DFT results

Formula & System & Method & Remark & ⟨ICOHP⟩ of intact O–Hf back bonds, before modification, surface O sites taking up 1 added H [eV] & Final-state average ICOHP of the unbroken back bonds to Hf of surface O atoms having 1 added H neighbors [eV] \\
\hline
HBr-treated amorphous HfO2 (bare before treatment, 7.5 HBr/nm² adsorbed) & 1.20 nm² cell & r2SCAN+rVV10 & a rebuilt layer, which a real surface needn't reach; from a provisional projection; one patch of a glass that a learned potential made & -5.27 & -3.69 \\